DFT results

* Ba1 P2 S8 Ti1 in P-3, no. 147, +3% biaxial strain parallel to (0001): DFT (r2SCAN) (remark: doubtful) total (electronic + ionic) dielectric constant 28.9
* Cs3RbAu2AsP in Pm, on the lattice of Cs3KAu2AsP: DFT-PBEsol (remark: doubtful) total (electronic + ionic) dielectric constant 13.8
* Ac1 Br1 S1 in P4/nmm, no. 129, uniaxial [001] strain of +2.4%, laterally clamped: DFT-PBEsol total (electronic + ionic) dielectric constant 13.1
* Be1 S3 Te1 Zn3 in Cm, no. 8: DFT (r2SCAN) total (electronic + ionic) dielectric constant 9.1
* As3 Be4 Na4 P1 in I4mm, no. 107: r2SCAN+D3(BJ)-ATM total (electronic + ionic) dielectric constant 12.1
* rubidium palladium hydride (Rb2PdH6) in Fm-3m, no. 225, +0.8% strain applied along the [110] axis: DFT-PBEsol total (electronic + ionic) dielectric constant 5.9
* cubic double perovskite strontium aluminum niobate, +1.6% strain applied along the [110] axis: DFT-PBEsol total (electronic + ionic) dielectric constant 29.9; vs observed: unstrained Sr2AlNbO6 (Fm-3m): static permittivity = 31 (ceramic, microwave frequency)
* Ba1 O9 Sn2 Sr2 Ti1 in P3m1, no. 156: DFT (r2SCAN) total (electronic + ionic) dielectric constant 38.8
* Mg1 Se3 Te2 Zn4 in Cm, no. 8, -1% biaxial strain parallel to (001): DFT (r2SCAN) total (electronic + ionic) dielectric constant 9.3
* LiZn2ScSe4 in I-42m, at 0.5 GPa: DFT-PBEsol total (electronic + ionic) dielectric constant 9.5
* calcium titanium nitride (CaTiN2) in I-42d, no. 122, in the CaSnN2 lattice: DFT-PBEsol total (electronic + ionic) dielectric constant 37.8
* BaBeSbH in P3m1: r2SCAN+D4 total (electronic + ionic) dielectric constant 13.4
* lithium potassium indium chloride (Li2KInCl6) in R-3, no. 148: DFT-PBEsol total (electronic + ionic) dielectric constant 6.8
* BeCd3S4 in P-43m, +0.5% biaxial strain in the (001) plane: DFT-PBEsol total (electronic + ionic) dielectric constant 9.5
* rock salt thallous bromide in Fm-3m, no. 225: DFT (r2SCAN) total (electronic + ionic) dielectric constant 17.4; vs observed: TlBr (BCC, Pm-3m): static permittivity = 29.8 (300 K)
* sodium magnesium aluminum sulfide (NaMg2AlS4) in I-42m, no. 121, +2.4% biaxial strain parallel to (100): DFT-PBEsol total (electronic + ionic) dielectric constant 7.0